First-principles data

a-InGaZnO$_{4}$ slab with a surface OH concentration of 6.9 per nm², reaction O-H* + In(NMe2)3 → O-In(NMe2)2* + HNMe2 (first ligand exchange), periodic cell with a 1.16 nm² cross section
functional: r2SCAN+rVV10
remark: one patch of a glass that a learned potential made; charges from the smooth valence density
q$_{Bader}$(reacting H) at the TS: 0.60 e
q$_{Bader}$(reacting In) at the TS: 1.67 e
q$_{Bader}$(reacting N) at the TS: -1.20 e

HfO$_{2}$ (polar orthorhombic, No. 29) doped with Ba and Nb on 6.25% and 12.5% of the cation sites respectively, fully relaxed, single Hf$_{26}$Nb$_{4}$Ba$_{2}$O$_{64}$ SQS
functional: DFT (LDA)
remark: not checked against measurements
lattice parameter a: 5.216 Å
lattice constant b: 5.018 Å
cell length c: 5.021 Å